As measured, Ca3P2O8 (phase not stated) has a formation enthalpy of -4119 kJ/mol (298 K). Calculations on rhombohedral Ca$_{3}$P$_{2}$O$_{8}$ (R$\bar{3}$m) with DFT-PBEsol yield an energy of formation of -2.98 eV/atom. With DFT-r2SCAN, we obtain for cubic K$_{2}$ReI$_{6}$ (Fm$\bar{3}$m) (remark: doubtful: it includes the strain energy of another functional's geometry) an energy of formation of -0.95 eV/atom. With DFT-r2SCAN, we obtain for monoclinic HfVPt$_{5}$NiSi$_{8}$ (Pm) an energy of formation of -0.54 eV/atom. Calculations on orthorhombic Ga$_{2}$AlN$_{3}$ (Imm2) with PBE+D3(BJ) (remark: doubtful: it includes the strain energy of another functional's geometry) yield an energy of formation of -0.78 eV/atom. Experiment gives AlSb (F-43m) a formation enthalpy of -50.4 kJ/mol (298 K). Calculations on tetragonal AlSb (I$\bar{4}$m2) with DFT (LDA) (remark: doubtful: it includes the strain energy of another functional's geometry) yield an energy of formation of 0.05 eV/atom. Calculations on monoclinic ordered Ge$_{0.1}$Si$_{0.9}$ (Cm) with SCAN (remark: doubtful: it includes the strain energy of another functional's geometry) yield an energy of formation of 0.01 eV/atom. With DFT-PBEsol, we obtain for HfSnSe4 (I41/a) an energy of formation of -0.70 eV/atom. With DFT-PBE, we obtain for monoclinic Ga$_{2}$Al$_{2}$GeO$_{8}$ (C2/m) (remark: doubtful: it includes the strain energy of another functional's geometry) an energy of formation of -2.19 eV/atom. Calculations on monoclinic Ga$_{3}$Al$_{4}$PAs$_{6}$ (Cm) with DFT-r2SCAN (remark: doubtful: it includes the strain energy of another functional's geometry) yield an energy of formation of -0.56 eV/atom. Calculations on tetragonal ordered BaZr$_{0.5}$Ti$_{0.5}$O$_{3}$ (P4mm) with vdW-DF-C09 yield an energy of formation of -3.62 eV/atom. Calculations on a two-dimensional (2D) nanosheet of orthorhombic ordered InCl$_{0.5}$Br$_{0.5}$ (Amm2) (1-layer) with rev-vdW-DF2 yield an energy of formation of -0.82 eV/atom. As measured, CdSe (α, P63mc) has a formation enthalpy of -143.1 kJ/mol (298.15 K, selected value from second and third law evaluations, vapour pressure and EMF). Calculations on zinc-blende CdSe (F-43m) with DFT-PBE yield an energy of formation of -0.63 eV/atom. Calculations on monoclinic Ge$_{2}$Hf$_{3}$SiN$_{8}$ (Pm) with DFT-PBEsol (remark: doubtful) yield an energy of formation of -0.90 eV/atom. With DFT-PBE, we obtain for tetragonal Na$_{3}$AsSe$_{4}$ (P$\bar{4}$2$_{1}$c) an energy of formation of -0.70 eV/atom. With DFT-PBEsol, we obtain for tetragonal Hf$_{2}$TiC$_{2}$O (I4/mmm) an energy of formation of -1.55 eV/atom. With PET-OMat-S (machine-learned potential), we obtain for pyrite-type PdSe$_{2}$ an energy of formation of -0.27 eV/atom.